First-principles data

(100) PtNiSi2 surface in Pmn2_1, d_slab = 5.2 Å; GGA-PBEsol; mean density of states in a window of roughly ±0.2 eV centred on EF 0.437 states/eV per atom
Ge2SSe3 in C2, Br substituting for Se (site 1 of 2), under +2% of biaxial strain in the (100) plane ({001} on the underlying tetragonal axes), 1 in 18; GGA-PBEsol (remark: doubtful: it includes the strain energy of another functional's geometry); ΔE_sub 0.4 eV
GeBi2Sb2Te7 in P3m1, Ti(Sb) defect (site 2 of 2), 1-in-6 replacement; rev-vdW-DF2; computed maximum bandgap in the neighbourhood of the Fermi energy 0.311 eV; computed HOMO-LUMO gap 0.000 eV
Ga3Te2S, isolated sheet; PBE+D3 (remark: doubtful: it includes the strain energy of another functional's geometry); alloy formation energy referenced to the corresponding GaS and GaTe sheets 11.81 meV per atom